DFT results

Compound & Symmetry & Case & expt. & Method & Result \\
\hline
rhombohedral LiSbO$_3$ & R3c & - & - & DFT (r2SCAN) & theoretical density 5.74 g/cm³; E$_{compound}$ − E$_{competing}$ phases 20 meV per atom; cohesive energy 4.36 eV/atom \\
triclinic CoVO$_3$ & P-1 & - & - & r²SCAN+U & net magnetization 0.00 Bohr magnetons per atom \\
orthorhombic Lu$_2$Ir$_3$Al$_9$ & Cmcm & - & - & r²SCAN, from the Fermi surface & average plasma frequency 3.45 eV \\
rhombohedral Pd$_2$Pt$_3$ & R-3m & - & - & DFT (r2SCAN) & B$_0$ 233 GPa \\
CaPtO3 & Cmcm & - & - & DFT (r2SCAN) & theoretical density 8.23 g/cm³; cohesive energy 5.05 eV/atom \\
orthorhombic ZnNiGeO$_4$ & Imma & - & - & r²SCAN+U & B$_0$ 189 GPa \\
rhombohedral Ag$_4$Zn$_4$Sn$_3$O$_{12}$ & R3m & - & - & DFT (r2SCAN) & theoretical band-gap energy (incl. SOC) 0.82 eV \\
triclinic CuMg(SO$_4$)F & P-1 & - & - & an optimally tuned hybrid (PBE-based, with a spin-orbit correction) & theoretical direct–fundamental bandgap difference (optimally tuned hybrid functional) 0.13 eV \\
orthorhombic Li$_2$ZnSnS$_4$ & Pmn2$_1$ & - & - & r²SCAN+rVV10 & net magnetization 0.00 Bohr magnetons per atom \\
rhombohedral Rb$_3$LaIrO$_6$ & R-3c & - & - & DFT (r2SCAN) & cell volume per atom 18.6 Å³ per atom \\
Ru8PdZn7Sb8 & Fm-3m & (111) surface & - & RPBE & hydrogen adsorption energy calculated with the RPBE functional -0.22 eV \\
orthorhombic Ba$_6$Ga$_2$TeO$_{12}$ & Fmmm & - & - & r²SCAN+rVV10 & theoretical density 6.51 g/cm³; E$_{compound}$ − E$_{competing}$ phases 22 meV per atom; cohesive energy 5.28 eV/atom \\
monoclinic NiRhBi$_4$ & P2/m & - & - & r²SCAN+rVV10 & theoretical density 11.46 g/cm³; E$_{compound}$ − E$_{competing}$ phases 12 meV per atom; cohesive energy 3.59 eV/atom; total DOS at the Fermi energy 0.38 per eV per atom \\
rhombohedral Cs$_2$Th$_2$As$_3$ & R-3m & - & - & rev-vdW-DF2 & monolayer ionization potential 2.32 eV; vacuum level offset ΔE$_{vac}$ between the two sides of an isolated layer 0.00 eV; theoretical E$_g$(monolayer) − E$_g$(bulk) 0.00 eV; isolated-layer net areal moment density m/A 0 μB per nm²; exfoliation energy (E$_{exf}$) 14.4 meV Å⁻² \\
orthorhombic CdZn$_4$Te$_4$S & Imm2 & - & - & DD-RSH-CAM with spin-orbit coupling & theoretical excess of the smallest direct bandgap over the fundamental bandgap at the DD-RSH-CAM level 0.00 eV \\
K4IrCuSn9 & Fmm2 & - & - & r²SCAN+rVV10 & elastic shear modulus 5 GPa; Young modulus 13 GPa \\
orthorhombic HfTa$_2$O$_7$ & Ima2 & - & - & DFT (r2SCAN) & net magnetization 0.00 Bohr magnetons per atom \\
monoclinic HfO$_2$ (1 1 -1) & - & - & - & DFT (r2SCAN) & specific surface energy 1.26 J/m^2 \\
rhombohedral Pb$_2$O$_3$ & R-3 & - & - & DFT (r2SCAN) & theoretical minimum direct band gap 2.40 eV \\
Ni2As & P4/nmm & (101) surface, no spin & - & DFT (r2SCAN) & vacuum work function 4.74 eV \\
monoclinic Li$_4$Mn$_2$V$_3$Sb$_3$O$_{16}$ & Cm & - & - & r²SCAN+U & ΔG_OH* -0.54 eV \\
tetragonal TaGaAs & P4/nmm & - & - & r²SCAN, harmonic & softest optical mode frequency at the Γ point (r2SCAN, negative for an unstable mode) 91 cm⁻¹; r2SCAN frequency of the highest-lying Γ phonon before the LO-TO correction 260 cm⁻¹; DFT (r2SCAN) frequency of the lowest-lying period-doubling lattice mode (imaginary taken as negative) 43 cm⁻¹; largest imaginary phonon frequency (r2SCAN, given as negative, 0 if none) 0 cm⁻¹; maximum phonon frequency (r2SCAN) 291 cm⁻¹; centre of gravity of the r²SCAN vibrational density of states 167 cm⁻¹ \\
tetragonal TiHgGa$_2$ (2 1 2) & P4/mmm & - & - & DFT (r2SCAN) & vacuum work function 4.30 eV \\
orthorhombic PbO & - & - & bulk modulus = 23 GPa (massicot (β-PbO), 298 K, isothermal) & r²SCAN+rVV10 & B$_0$ 29 GPa \\
tetragonal Cs2NaYH3F3 & P4/mmm, tetragonal & - & - & DFT (r2SCAN) & net magnetization 0.00 Bohr magnetons per atom \\
LaPt5 & P6/mmm & - & - & DFT (r2SCAN) & E$_{form}$ -0.83 eV/atom \\
orthorhombic FeCo$_2$Si$_3$ & Cmmm & - & - & DFT (r2SCAN) & elastic shear modulus 89 GPa; Young modulus 238 GPa \\
rhombohedral GeNb$_3$S$_6$ & R-3c & - & - & r²SCAN+rVV10 & B$_0$ 70 GPa \\
trigonal Co$_{24}$TaSe$_{50}$ & P-3m1 & - & - & r²SCAN+rVV10 & E$_{form}$ -0.33 eV/atom \\
monoclinic Rb$_2$AsSe$_2$ & P2$_1$/c & - & - & HSE06+D3 & E$_{form}$ -0.94 eV/atom \\
olivine-type Ca$_2$SiSe$_4$ & - & - & - & HSEsol & theoretical electronic band gap 3.41 eV \\
tetragonal Ag$_2$PbMgS$_4$ & I-4 & - & - & r²SCAN+rVV10 & elastic shear modulus 12 GPa; Young modulus 34 GPa \\